Calculated properties

When the (100) face of Sc6Zr2N7 (Fm-3m) is calculated with DFT-r2SCAN, the surface energy is 1.44 J/m2. We ran r2SCAN+rVV10 on the (01-1) surface of HfTi3O8 (P-1) and found that its surface energy is 1.11 J/m2. We ran HSE06+D3 on Cd2Al2Te5 (C2) and found that its calculated band gap is 2.43 eV. When BaTiN2 (Cmce) is calculated with r2SCAN+rVV10, the formation energy is -1.56 eV/atom. We ran DFT-PBEsol on Li17Mg18Ni4 (I4/mmm) and found that its net magnetic moment is 0.00 μB/atom. We ran DFT-r2SCAN on the (001) face of Sr2ThSi4O12 (P4/nbm) and found that its surface energy is 1.42 J/m2. When half-Heusler LuPtSb is calculated with DFT-r2SCAN, the formation energy is -1.31 eV/atom. Experiment gives CsF (Fm-3m) a band gap of 10.0 eV. When NaCl-type cesium fluoride is calculated with DFT-HSE06, the calculated band gap is 7.37 eV. We ran DFT-r2SCAN on Be4Si3BC3N (P3m1) and found that its formation energy is -0.37 eV/atom. When MAB phase Mo2AlB2 (Cmmm) is calculated with DFT (LDA), the net magnetic moment is 0.00 μB/atom. When the (102) face of GeSiH2Cl2 (Pmmn) is calculated with DFT-r2SCAN, the surface energy is 0.02 J/m2. When Sr4Ca3Cd4Sb4Te5 (R-3m) is calculated with r2SCAN+rVV10, the net magnetic moment is 0.00 μB/atom. When lithia (Pnma) is calculated with DFT-r2SCAN, the net magnetic moment is 0.00 μB/atom. We ran DFT-r2SCAN on the (21-1) face of Ti3BN (P2_1/m) and found that its work function is 3.93 eV. We ran G0W0 from r2SCAN (with r2SCAN's spin-orbit coupling added) on SrPbF4 (P4/mmm) and found that its calculated least direct gap by G0W0 with spin-orbit coupling is 7.62 eV and its calculated excess of the least direct gap over the band gap by G0W0 with spin-orbit coupling is 0.83 eV. When NbFeSb (P-62m) is calculated with DFT-r2SCAN, the volume is 17.1 Å³/atom.